HSE06 predicts that orthorhombic BeZnTe2 in No. 31 (uniaxial strain ∥ [001]: -2.4%) has a computed smallest direct gap of 2.534 eV. r²SCAN predicts that RbCa2TaO5 in Immm has a mean electron mass of 1.08 electron masses. MACE-MPA-0 (machine-learned potential) predicts that hexagonal YNi2Al in No. 194 (remark: without LO-TO splitting) has a top optical phonon of 340 cm⁻¹. r2SCAN+D3(BJ)-ATM predicts that rhombohedral ordered MgS0.8Te0.2 in No. 160 has an energy of formation of -1.53 eV per atom. HSE06 predicts that monoclinic ordered CaGeP0.5As1.5 in No. 5 has a computed smallest direct gap of 1.705 eV and a hole mass (harmonic mean over directions) of 0.286 m_e. PBEsol gives hexagonal ferrous telluride in No. 194 a computed band gap of 0.00 eV. HSE12s predicts that orthorhombic Sr2AgAuCu2Si4 in No. 21 has a volume of 18.9 Å³ per atom. r²SCAN predicts that cubic WMnNiAl in No. 216 has a lattice constant a of 5.862 Å, a density of 10.70 g/cm³, a mean distance to the nearest neighbour of 2.538 Å, a shortest distance from Ni to its first shell of neighbours of 2.538 Å and a longest distance from Ni to its first shell of neighbours of 2.538 Å. HSE06 predicts that orthorhombic MoAlB4 in No. 71 (remark: without LO-TO splitting) has a top optical phonon of 1054 cm⁻¹. PBEsol predicts that cubic Co2FeAl in No. 225 (uniaxial strain ∥ [001]: -1.2%) has a volume of 11.1 Å³ per atom. PET-MAD-S 1.6 (machine-learned potential) predicts that RhSn2 in Fm-3m (-1% biaxial strain in the (001) plane) (remark: without LO-TO splitting) has a top optical phonon of 168 cm⁻¹. PBEsol gives tetragonal KCuC2 in No. 123 an energy of formation of 0.37 eV per atom. SevenNet-l3i5 (machine-learned potential) predicts that orthorhombic Er2Ni2Sn in No. 71 (remark: not the ground state) has a lowest optical phonon at the zone centre (negative if imaginary) of 84.19 cm⁻¹. LMBJ predicts that tetragonal ordered Sc0.25In0.25Al0.5N in No. 115 has a computed smallest direct gap of 3.038 eV. r²SCAN predicts that orthorhombic Ga2AlP3 in No. 36 has a static permittivity of 10.6. HSE06 gives chalcopyrite zinc tin diphosphide (at p = 3 GPa) a computed band gap of 1.92 eV. In experiments on ZnSnP2 (I-42d) at ambient pressure, the band gap is 1.66 eV. HSE06 gives rhombohedral ScInS2 in No. 160 (ε_biax = -2.4% in the (0001) plane) a computed band gap of 0.74 eV. HSE06 gives Sr4Al6O12Te in I-43m a volume of 18.0 Å³ per atom. PET-OMat-S (machine-learned potential) predicts that monoclinic La4GePTe2 in No. 10 has a volume of 31.7 Å³ per atom. PET-MAD-S 1.6 (machine-learned potential) gives tetragonal In3B2As5 in No. 119 an energy of formation of 0.00 eV per atom. PBEsol gives monoclinic Cs2MgPbSeS3 in No. 8 a volume of 30.1 Å³ per atom. PET-MAD-S 1.6 (machine-learned potential) gives rhombohedral InGa6P5As2 in No. 160 a volume of 21.7 Å³ per atom. rSCAN predicts that monoclinic CsRbHfBr4I2 in No. 8 has an energy of formation of -1.86 eV per atom. SCAN gives GaAl5PAs5 in P3m1 (+1.2% biaxial strain in the (0001) plane) a volume of 22.9 Å³ per atom.